## Pt (Fm-3m)
DFT (r2SCAN) results
remark: run without spin, though r2SCAN would give the crystal moments
bulk modulus from uniform scaling of the cell at fixed fractional coordinates: 271 GPa

## palladium (Fm$\bar{3}$m)
DFT (r2SCAN) results
remark: run without spin, though r2SCAN would give the crystal moments
bulk modulus from uniform scaling of the cell at fixed fractional coordinates: 184 GPa

## amorphous Ti$_{35}$Al$_{15}$N$_{50}$, spin-restricted
DFT (r2SCAN) results
remark: not checked against measurements; a learned potential made the glass; rough, from one cell
bulk modulus: 170 GPa

## elemental tantalum (Im$\bar{3}$m)
DFT (r2SCAN) results
bulk modulus from uniform scaling of the cell at fixed fractional coordinates: 202 GPa

## rhodium monosilicide (Pnma)
DFT (r2SCAN) results
bulk modulus from uniform scaling of the cell at fixed fractional coordinates: 228 GPa